## second transition state in the aqueous cleavage of the Si-O bond of Si-OH at a bridgehead of the cage Si(OSiH2O)3SiH (a cluster model of SiO2) by water, 3 further explicit waters, in pure water, associative path; at this point: 2 H transfers
B3LYP-D4/C-PCM results
Si-O distance (bond to the leaving group): 1.694 Å
magnitude of the imaginary frequency: 657 cm-1

## an O vacancy with 2 Al in place of 2 Hf beside it near the interface of amorphous HfO2 on amorphous InGaZnO4, 5.7 Å into the amorphous HfO2 from interface 1
HISS results
remark: one site in one model; a metastable level in HSE06; the defect moves or rebonds away from this site; includes a wider rearrangement of the stack; involves a charge at which the stack's own anions bond to each other; the same calculation in HSE06 missed its lab check
transition level above valence band of amorphous InGaZnO4 (+3/+2): 2.44 eV

## beta-Ga2O3 (space group C2/m), Hf on Ga's site next to a vacancy of Ga, on the Ga site with 4 O neighbours at a mean 1.84 Å and the Ga site with 4 O neighbours at a mean 1.84 Å, net spin 1 μB at charge +1 and 2 μB at charge 0, in a metastable form at charge +1
HISS results
remark: it has rearranged away from the named sites; one charge is never the lowest (negative U); may be a broken-symmetry spin state; its two charges lie on unlike sites
mass-weighted displacement ΔQ between the charge states (+1/0): 3.10 amu^½ Å
largest displacement of an atom between the charge states (+1/0): 0.22 Å

## reaction Ni(dmap)2* → Ni(dmap)* + dmap* on Ni/Si-terminated NiSi(111) precovered with 3.9 I per nm², 1.54 nm² cell, dmap: 1-dimethylamino-2-propoxide
harmonic transition-state theory on rev-vdW-DF2 results
remark: this method missed its lab check on clean surfaces' barriers; may be too fast, as any rise to the separated fragments isn't counted
log10 of the forward rate constant in s⁻¹ (200 °C): 8.2
log10 of the forward rate constant in s⁻¹ (300 °C): 9.0
log10 of the forward rate constant in s⁻¹ (400 °C): 9.6